Simulation summary

With r²SCAN, we obtain for Y5Ir2O12 (C2/m) a highest magnetic moment on any atom of 0.63 μB, a μ_0M_s of 0.00 T and a ferromagnetic stabilization energy relative to the lowest competing magnetic order of -4 meV per magnetic atom. With r²SCAN, we obtain for Ru4U2Y3 (C2/m, monoclinic) a ΔHf of -0.27 eV atom⁻¹. Calculations on bastnäsite-(Y) (yttrium carbonate fluoride) with an estimate of Ce³⁺'s light (r2SCAN+U ΔSCF and a learned potential's force constants, scaled to measurement) yield an estimated Ce³⁺ 5d–4f photoluminescence (PL) energy of 4.43 eV. Calculations on TlTaTi2 (Cmcm, orthorhombic) with r²SCAN yield a ΔHf of 0.01 eV atom⁻¹. With r²SCAN, we obtain for Co3Nb2Si (P6_3/mmc, hexagonal) a computed bandgap of 0.00 eV. With RPBE, we obtain for the (1 0 1) facet of Au12Ca (I4/mmm, tetragonal) a DFT-RPBE adsorption energy E_ads of H of -0.05 eV, a RPBE adsorption energy of OH of -0.06 eV and a ΔE_H* − ΔE_OH* from RPBE of 0.01 eV. With r²SCAN, we obtain for δ-V2LiO5 a net magnetic moment μ of 0.00 μ_B/atom. Calculations on a H interstitial defect in ZrPbO4 (P2/c, monoclinic) with r2SCAN+rVV10, against HSE06's band edges yield a donor ionization energy of 0.41 eV, an acceptor ionisation energy (EA − EV) of 2.98 eV, a deepest defect energy level (above the VBM or below the CBM, whichever is closer) of 0.41 eV and a defect formation energy of interstitial hydrogen in the +1 charge state for EF at the top of the valence band of -2.49 eV. With RPBE, we obtain for the (0 1 0) facet of Co2CrTi3 (Cmmm, orthorhombic) (slab: large) a DFT-RPBE adsorption energy E_ads of H of -0.72 eV, a RPBE adsorption energy of OH of -1.52 eV and a ΔE_H* − ΔE_OH* from RPBE of 0.80 eV. Calculations on Fe31Ge (Fm-3m, cubic) with r²SCAN yield a theoretical density of 7.96 g/cm³, a signed distance to the hull of all other phases (positive above) of 1 meV per atom, a crystal binding energy relative to isolated atoms of 4.66 eV atom⁻¹ and a Fermi-level density of states of 0.70 per eV per atom. Calculations on Tl2Ge2Se5 (C2/c, monoclinic) with r2SCAN+rVV10 yield a hole effective mass in the lightest direction of 0.89 m_e, a highest hole effective mass in any crystal direction of 1.99 m_e, a depth of the highest opposite-spin valence state below the valence band maximum of 0.00 eV and an energy separation between the highest and second-highest valence bands at the VBM k-point of 0.17 eV. With the study of doping limits (r2SCAN+rVV10, against HSE06's band edges), we obtain for Ta3TeI4Br3 (P3m1, trigonal) an n-type doping limit below the conduction band minimum of 0.00 eV and a p-type doping limit above the VBM of -0.09 eV. With RPBE, we obtain for the (001) surface of Gd2Zn (I4/mmm) a RPBE adsorption energy of OH of -1.90 eV, a DFT-RPBE adsorption energy E_ads of Cl of -2.58 eV and a ΔE_Cl* − ΔE_OH* from RPBE of -0.682 eV. Calculations on Suzuki-type Li6MgCl8 (Fm-3m) with r2SCAN+rVV10 yield a theoretical density of 2.19 g/cm³, a signed distance to the hull of all other phases (positive above) of -1 meV per atom and a crystal binding energy relative to isolated atoms of 3.62 eV atom⁻¹. Calculations on the (2 1 1) facet of cubic antiperovskite Ba3SbN with r²SCAN yield a surface energy γ of 0.50 J/m2. Calculations on CoSm2BaO5 (Immm, orthorhombic) with r2SCAN+U yield a compression modulus of 136 GPa.